First-principles data

RPBE predicts that AgLa (space group Pm-3m) has an average DOS within approximately ±0.2 eV of the Fermi level of 1.107 states/eV per atom and a mean carrier speed at the Fermi energy of 4.270 10⁵ m/s.

WC predicts that ScInN2 (space group P4/mmm) has an effective mass of electrons of 0.12 m_0.

DFT-PBEsol predicts that D022 Mn3Ga (space group I4/mmm) has an average DOS within approximately ±0.2 eV of the Fermi level of 0.868 states/eV per atom, a mean carrier speed at the Fermi energy of 2.785 10⁵ m/s, a degree of spin polarisation around E_F of -49.34 % and a largest atomic spin magnetic moment of 2.496 μ_B. Experiment gives it an ordered moment of 3.29 μB (D0_22, for Mn, 2b site, total magnitude, tilted 21 deg from c-axis, neutron diffraction).

AM05 gives CSi5 (space group P-6m2) an average DOS within approximately ±0.4 eV of the Fermi level of 0.132 states/eV per atom.

DFT-PBE gives SnWO5 (space group Pm) (-1.6% biaxial strain in the (001) plane) (remark: doubtful) a directional harmonic mean hole mass ⟨1/m_h*⟩⁻¹ of 2.132 m_0.

DFT-r2SCAN gives FeAlTiO5 (space group Cmc21) a magnetic moment per atom of 0.62 μ_B/atom.

HSE06@PBE predicts that CdLi2GeO4 (space group C2/m) (constrained to the Li2ZnGeO4 lattice) has a calculated smallest valence-to-conduction band gap at the same k-point of 4.089 eV.

DFT-PBEsol gives In6NSb5 (space group Pm) a mean atomic volume of 30.6 Å³/atom.